Computed values

At the rev-vdW-DF2 level, CH<sub>3</sub>C(CH)O/CoSi<sub>2</sub>(111) (Si-terminated) (remark: this method missed its lab check) shows a formation energy (against CH4(g), H2O(g) and H2(g)) of 2.21 eV.

At the r²SCAN level, amorphous indium gallium oxide (In:Ga = 2:1 in atomic ratio) with interstitial oxygen (site with a peroxide configuration at q = 0, O–Ga = 1.86 Å and O–In = 2.17 Å on one O, O–In = 2.22 and 2.52 Å on the other, E<sub>F</sub> at the CBM, referenced to ½O<sub>2</sub>) (remark: a learned potential made the glass; not checked against measurements, and a related check on crystals missed; one site in one model) shows a formation energy (charge 0) of 0.86 eV.

According to HSE, the Cl_O defect in a-In-Ga-Zn-O with a cation ratio of In:Ga:Zn = 1:1:2 (where the host O had bonds of 1.88 Å to Ga and 2.02, 2.07 and 2.08 Å to Zn, Fermi level at the bottom of the conduction band, with respect to 1/2 Cl<sub>2</sub> and 1/2 O<sub>2</sub>) (remark: a learned potential made the glass; not checked against measurements; one site in one model; may include the glass's own relaxation; in a larger cell the conduction band may take its electrons) has a formation energy (charge -1) of 4.13 eV.

At the optB88-vdW//rev-vdW-DF2 level, Mo(NH<sub>3</sub>)(PF<sub>3</sub>) on Mo/N-terminated β-Mo<sub>2</sub>N(001) (remark: the same calculation in rev-vdW-DF2 missed its lab check; some starts fell apart, so it may be short-lived) shows a formation energy (against Mo(s), HF(g), PH3(g), NH3(g) and H2(g)) of -2.30 eV.

According to HISS, substitutional F on the O site in amorphous In-Ga-O (In:Ga = 1:2) (O site, d(O–Ga) = 1.84, 1.88 Å and d(O–In) = 2.17 Å in the pristine structure, E<sub>F</sub> = E<sub>CBM</sub>, chemical potentials from ½F<sub>2</sub> and ½O<sub>2</sub>) (remark: a learned potential made the glass; not checked against measurements; one site in one model) has a formation energy (charge +1) of 0.09 eV.

At the r²SCAN+rVV10//rev-vdW-DF2 level, atomic C adsorbed on Si-terminated IrSi(011) (axes b < a < c) (remark: the same calculation in rev-vdW-DF2 missed its lab check) shows a formation energy (against CH4(g) and H2(g)) of 2.95 eV.

At the r²SCAN+rVV10//rev-vdW-DF2 level, CH<sub>2</sub>C(CH<sub>2</sub>)NH/NiSi<sub>2</sub>(111) (Si-terminated) (remark: the same calculation in rev-vdW-DF2 missed its lab check) shows a formation energy (against CH4(g), NH3(g) and H2(g)) of 2.36 eV.

At the optB88-vdW//rev-vdW-DF2 level, MoH2(cyclo[CCHCHCHCH])Cp adsorbed on Si-terminated hexagonal MoSi2(10-11) (remark: the same calculation in rev-vdW-DF2 missed its lab check) shows a formation energy (against Mo(s), CH4(g) and H2(g)) of 9.62 eV.